Computed values

Q: What does anisotropic Eliashberg theory in r2SCAN give for Y4Se3S [I4/mmm] (spin-orbit: if heavy)?
A: The anisotropic Migdal–Eliashberg critical temperature T_c (r²SCAN, SOC-corrected where applicable) is 7.1 K.

Q: What does DFT-PBEsol give for the (130) facet of CrB [Cmcm] (nonmagnetic calculation)?
A: The vacuum work function is 5.00 eV.
Experiment gives CrB (Cmcm) a work function of 3.03 eV (298 K).